Simulation summary

orthorhombic RhSi [Pnma, orthorhombic], P replacing Rh (P_Rh) by PBEsol (remark: not checked against measurements) → relative formation energy of P (most stable site = 0) under extreme Rh-rich conditions, at which a native defect forms at no energy cost 6.40 eV, relative formation energy of P (most stable site = 0) under extreme Si-rich conditions, at which a native defect forms at no energy cost 0.37 eV, relative formation energy of P (most stable site = 0) at chemical potentials midway between the two limits 3.38 eV